DFT results

Within HSE06+D3, C7H6ClN3O4S2 (No. 1) (remark: doubtful) is found to have a hole mass (harmonic mean over directions) of 5.756 m_e.
Co2Ag3Ni3 (Amm2) was studied in PBEsol, where its net moment equals 0.64 μB per atom.
Rb2CoF4 (No. 139) (spins ferromagnetic) was studied in r²SCAN (remark: doubtful: it includes the strain energy of another functional's geometry), where its energy of formation equals -2.67 eV per atom.
Within LDA, MgAl2P2 (No. 194) is found to have an energy of formation of -0.47 eV per atom.
CaPtO3 (No. 182) was studied in TASK (remark: doubtful), where its hole mass (harmonic mean over directions) equals 2.396 m_e.
Fe2InN (No. 194) was studied in v2-sregTM, where its density of states within about 0.2 eV of the Fermi level equals 0.319 states/eV per atom, its spin polarisation near the Fermi level equals -13.01 % and its largest spin moment on one atom equals 0.888 μB.
NaTiSe4 (No. 14) (+3% biaxial strain in the (010) plane) was studied in DSH, where its calculated smallest direct gap equals 2.165 eV.
MgCd3Ti4Bi4 (No. 38) was studied in r²SCAN, where its density equals 8.400 g/cm³, its mean distance to the nearest neighbour equals 2.974 Å, its lattice constant a equals 6.192 Å, its lattice constant b equals 6.194 Å, its lattice constant c equals 14.32 Å and its mean distance from the Ti site to its 12 nearest neighbours equals 3.033 Å.
Within r²SCAN, Sr2MnReO6 (No. 225) (at 16 GPa) (remark: doubtful) is found to have a volume of 11.1 Å³ per atom.
Within HSE06, Sc4SbS2 (No. 63) (-4.5% biaxial strain in the (001) plane, other dimensions held) is found to have a calculated band gap of 0.00 eV.
InS2 (P-3m1) was studied in r²SCAN, where its calculated band gap equals 0.00 eV.
Li4CoN2 (No. 71) was studied in PET-OMat-S (machine-learned potential) (remark: without LO-TO splitting), where its top optical phonon equals 791 cm⁻¹.